[r²SCAN+SOC] CdAlSbS [R3m], holes (remark: The undoped crystal's own electrons and holes change the coefficient by 10 μV/K or more up to 10¹⁸ per cm³ at 600 K and up to 10¹⁹ at 900 K, and the second set's often at heavier doping and lower temperature too. Those values hang on the gap, and on giving electrons and holes the same relaxation time. r2SCAN usually makes a gap too narrow. HSE06 gives these bands a gap of 0.83 eV): maximum PF/τ at 600 K with a Seebeck coefficient of at least 100 μV/K in magnitude = 10 ×10¹⁰ W/(m K² s), maximum PF/τ at 900 K with a Seebeck coefficient of at least 100 μV/K in magnitude = 19 ×10¹⁰ W/(m K² s)
[DFT (r2SCAN)] CaB₂C₂ [I4/mcm, #140], temperature: 600 K: frequency below which phonons contribute 50% of κL in 100 nm grains = 339 cm-1, frequency below which phonons contribute 90% of κL in 100 nm grains = 756 cm-1
[DFT (r2SCAN)] Sr₂Cu(BO₃)₂ [C2/m, #12], temperature: 300 K: frequency below which phonons contribute 50% of κL in 100 nm grains = 82 cm-1, frequency below which phonons contribute 90% of κL in 100 nm grains = 231 cm-1
[r²SCAN+SOC] Ca₄BiSbS [I4mm, #107], valence-band holes (remark: The undoped crystal's own electrons and holes change the coefficient by 10 μV/K or more up to 10¹⁸ per cm³ at 900 K, and the second set's often at heavier doping and lower temperature too. Those values hang on the gap, and on giving electrons and holes the same relaxation time. r2SCAN usually makes a gap too narrow. HSE06 gives these bands a gap of 1.03 eV): S at carrier concentration 1e+18 cm⁻³ and T = 300 K = 343 uV/K, S at carrier concentration 1e+19 cm⁻³ and T = 300 K = 168 uV/K, S at carrier concentration 1e+20 cm⁻³ and T = 300 K = 71 uV/K